Simulation summary

amorphous InGaZnO4 with a low mass density of 5.24 g cm⁻³, Zn atom (neighbours O at 1.86 and 2.00 Å; H at 1.64 Å; nearest metal Ga at 2.74 Å; 1.59 Å from the defect) at an O vacancy holding one H (charge 0; as H on metal; the missing O was bonded to 2 Ga and 1 Zn; nearest metals Zn at 1.6 Å, Ga at 1.9 Å, Ga at 2.7 Å, Zn at 2.8 Å and Zn at 3.6 Å)
functional: LAK on r2SCAN geometries
remark: a learned potential made the glass; this form is never the stable one in HSE06
spin-up minus spin-down s-electron count in the atomic PAW sphere: -0.001 electrons
p-orbital spin population in the atom's PAW sphere: 0.035 electrons
net spin of d character in the atom's projector augmented-wave sphere: 0.021 electrons